According to r2SCAN+U, orthorhombic Cs2RbPuO5 (space group Immm) has a Pu spin moment magnitude (with SOC) of 1.08 Bohr magnetons.

According to r2SCAN meta-GGA, monoclinic Na2Sc2NpS6 (space group C2/m) has an E(VB) − E(VB−1) in the spin channel of the valence-band maximum of 0.00 eV.

At the r2SCAN meta-GGA level, hexagonal CaHf2N3 (space group P63/mmc) shows an imaginary part of the interband dielectric function at 3 eV of 1.8 and an imaginary part of the interband dielectric function at 5 eV of 4.7.

At the r2SCAN+rVV10 shifted to the HSE06 gap level, NpSe4Cl6 (space group P-1) shows a computed energy difference ΔE (absorption onset minus band gap) of 0.05 eV, an E_onset (direct absorption, α = 10/μm) of 2.05 eV, a 589 nm absorption coefficient due to k-conserving transitions of 9.3 per μm and a photovoltaic efficiency limit of a 0.5 μm film from direct optical transitions of 13.9 %.

According to r2SCAN meta-GGA, tetragonal Mg2InGa (space group P4/mmm) has an imaginary part of the interband dielectric function at 0.5 eV of 22, an imaginary part of the interband dielectric function at 0.75 eV of 7.9, an imaginary part of the interband dielectric function at 1 eV of 40, an imaginary part of the interband dielectric function at 1.25 eV of 24, an imaginary part of the interband dielectric function at 1.5 eV of 11 and an imaginary part of the interband dielectric function at 2 eV of 27.

According to r2SCAN meta-GGA, orthorhombic KCa2IO6 (space group Pmn21) has a V/N of 15 Å³ per atom.

At the r2SCAN meta-GGA level, tetragonal HfNbSi (space group I4/mmm) shows a density of electronic states at ε_F of 0.45 per eV per atom.

According to r2SCAN meta-GGA, tetragonal Ti4WAu3 (space group P4/mmm) has a J_s of 0.24 T and a spin polarization of the density of states at the Fermi level of 23 %.

At the r2SCAN meta-GGA level, tetragonal Y4Ru3Ag (space group P4/mmm) shows a V/N of 20 Å³ per atom.

According to r2SCAN meta-GGA, orthorhombic CaLaIr2Ga (space group Imm2) has an electronic density of states N(E_F) with SO coupling of 0.55 per eV per atom.

At the HSE06 hybrid DFT level, triclinic C20H26CuN4O8 (space group P-1) shows a largest sphere-integrated Cu moment magnitude of 0.71 Bohr magnetons.

At the r2SCAN meta-GGA level, hexagonal SrNi3Ge2 (space group P63/mmc) shows a size of the Ge NMR quadrupolar coupling C_Q of 8.21 MHz and a highest NQR transition frequency for Ge of 1.37 MHz.

According to r2SCAN meta-GGA, tetragonal Rh2TiGa (space group I4/mmm) has a density of electronic states at ε_F of 0.27 per eV per atom.

According to r2SCAN meta-GGA, YPdAl2 (space group Cmcm) has an imaginary part of the interband dielectric function at 0.5 eV of 45, an imaginary part of the interband dielectric function at 0.75 eV of 29, an imaginary part of the interband dielectric function at 1 eV of 18, an imaginary part of the interband dielectric function at 1.25 eV of 26, an imaginary part of the interband dielectric function at 1.5 eV of 29 and an imaginary part of the interband dielectric function at 2 eV of 18.

According to r2SCAN meta-GGA, tetragonal SrCa2 (space group P4/nmm) has an average Sr Bader charge of 0.47 e and an average Ca Bader charge of -0.23 e.

At the r2SCAN+rVV10 level, the 121Sb Mössbauer effect in orthorhombic K3Ga2Sb2 (space group Immm) shows a Sb isomer shift δ (vs. InSb) of 0.54 mm/s, a quadrupolar coupling constant at the Sb nucleus of -6.74 mm/s, a main component V_zz of the EFG tensor at Sb of 15.4 ×10²¹ V/m² and a quadrupole asymmetry parameter for antimony of 0.51.

According to r2SCAN meta-GGA, tetragonal Sr2Pt4Si2As (space group I-4m2) has a main component V_zz of the EFG tensor at As of 5.85 ×10²¹ V/m², a quadrupole asymmetry parameter for arsenic of 0.00, a size of the As NMR quadrupolar coupling C_Q of 44.0 MHz and a highest NQR transition frequency for As of 22.0 MHz.

At the r2SCAN meta-GGA level, cubic Sc12Co6Cu (space group Im-3) shows a V/N of 19 Å³ per atom.

According to r2SCAN meta-GGA, orthorhombic SrAuGa2Ge (space group Imm2) has a V/N of 21 Å³ per atom.

At the r2SCAN+rVV10 level, tetragonal Rb2KCdBr5 (space group I4/mcm) shows an energy offset between the first and second valence bands of 0.06 eV.

According to r2SCAN meta-GGA, MgZrNi2Sb2 (space group I-42d) has a computed E_gap of 0.3 eV.

According to r2SCAN meta-GGA, hexagonal LaYPd4Ga2 (space group P-6m2) has a reflectance (λ = 450 nm) of 38 %, a reflectance (λ = 550 nm) of 34 %, a reflectance (λ = 633 nm) of 61 % and a reflectance (λ = 650 nm) of 64 %.

At the r2SCAN meta-GGA level, orthorhombic MgZnGe (space group Pnma) shows a maximum ρλ over the transport axes of 36.8 ×10⁻¹⁶ Ω m².

At the r2SCAN meta-GGA level, MoNiSi (space group P21/m) shows an average interband ε₂ between 800 and 2500 nm of 38.